First-principles data

r2SCAN+rVV10 predicts that a nonpolar o-phase (Pbcn) HfO2 (001) film with 6 layers of metal ions and vacuum on both sides (planes indexed using lattice constants 4.9, 5.7, 5.2 Å, after adsorption of 2 H2O on each face of the 28 Å² cell) (remark: not checked against measurements; sensitive to the arrangement of H) has a magnitude of the vacuum-level step across the film of 0.00 eV and an ionisation potential shift relative to the clean slab (measured from the bulk valence band maximum, averaged over the two faces) of -0.57 eV. PBEsol on r2SCAN+rVV10 geometries predicts that a free-standing ZrO2 slab (parent phase: monoclinic P21/c, orientation: (011), cation layers: 8) (H2O coverage of 5 per 38 Å² on each side) (remark: not checked against measurements; some molecules are loosely bound and turn easily; sensitive to the arrangement of H) has a magnitude of the vacuum-level step across the film of 0.00 eV. r2SCAN on r2SCAN+rVV10 geometries predicts that a free-standing Hf0.5Zr0.5O2 slab (parent phase: monoclinic P21/c, orientation: (001), cation layers: 6) (layered Hf/Zr ordering, 1 adsorbed NH3 per face, 27 Å² surface cell) (remark: not checked against measurements; sensitive to the arrangement of H) has a magnitude of the vacuum-level step across the film of 0.15 eV. r2SCAN+rVV10 predicts that an unsupported (001) thin film of brookite-phase TiO2 with 6 cation layers (planes indexed using lattice constants 9.2, 5.4, 5.1 Å, after adsorption of 2 NH3 on each face of the 50 Å² cell) (remark: not checked against measurements; sensitive to the arrangement of H) has a magnitude of the vacuum-level step across the film of 0.01 eV and an ionisation potential shift relative to the clean slab (measured from the bulk valence band maximum, averaged over the two faces) of -1.31 eV.